BEEF-vdW run on hexagonal VB₂, substitutional Ta impurity at the vanadium site, 1 in 8 finished: substitutional energy = 0.45 eV
DFT (r2SCAN) run on VFePtPd (I4̄m2, No. 119) (remark: doubtful) finished: lattice constant a = 3.810 Å, cell length c = 7.754 Å, calculated density = 12.05 g/cc, mean nearest-neighbour distance = 2.694 Å, shortest interatomic distance = 2.694 Å